PdTi2 in P4/nmm, no. 129 | PBEsol (remark: doubtful) | unscreened plasma frequency along c 2.316 eV